DFT results

clean Si(001)-2×1, strained by +1.5% in its plane, reaction SiH2Cl2(g) → SiH2Cl* + Cl* (dissociative adsorption; the two halves go to the two atoms of one dimer) at whichever two nearby dimer atoms give the lowest path (bare Si and bare Si), 2.44 nm² cell | rev-vdW-DF2//r²SCAN+rVV10 (remark: not checked against measurements) | ΔE<sub>ads</sub> before reaction (negative if bound): -0.42 eV | ΔE<sub>rxn</sub> from the separated reactants to the product: -2.23 eV
OH-terminated SiO<sub>2</sub>(101) (α-cristobalite, single silanols, 4.9 OH nm⁻²), etch step (*O)3Si(CH3) + HCl(g) → (*O)3SiCl + CH4(g) (HCl replacing CH3), 1.63 nm² cell | RPBE//r²SCAN+rVV10 (remark: not checked against measurements) | energy of adsorption before reaction (negative = favourable): -0.07 eV | E<sub>rxn</sub> (non-interacting products minus non-interacting reactants): -0.85 eV | ΔE<sub>r</sub> for the most favorable site identified (isolated reactants → isolated products): -0.91 eV | energy change on forming the adsorbed products from the separated reactants: -0.77 eV | energy required to desorb the volatile reaction product: -0.08 eV
hydroxylated monoclinic ZrO<sub>2</sub>(-111) with 4.5 bridging OH/nm², reaction (O)2Zr(NMe2)2* + H2O → (O)2Zr(NMe2)(OH)* + HNMe2 (co-reactant's ligand exchange; following O-H* + Zr(NMe2)4 → O-Zr(NMe2)3* + HNMe2 and then O-H* + O-Zr(NMe2)3* → (O)2Zr(NMe2)2* + HNMe2; the grafted Zr is bonded to four O of the surface), 1.33 nm² cell | ωB97M-V//r²SCAN+rVV10 (remark: not checked against measurements) | ΔE<sub>ads</sub> before reaction (negative if bound): -1.41 eV | reaction energy with both reactants and products at infinite separation: 0.10 eV | energy of the separated products relative to the separated reactants, at the best site found: -0.84 eV | pre-desorption reaction energy, from separated reactants to adsorbed products: -1.40 eV | energy needed to release the adsorbed product into the gas phase: 1.50 eV
otherwise H-covered Si(001)-2×1, reaction SiH3Cl(g) → SiH3* + Cl* (dissociative adsorption) at the two atoms of one dimer (bare Ge and bare Ge), 2.36 nm² cell | rev-vdW-DF2//r²SCAN+rVV10 (remark: not checked against measurements) | ΔE<sub>ads</sub> before reaction (negative if bound): -0.40 eV | ΔE<sub>rxn</sub> from the separated reactants to the product: -1.47 eV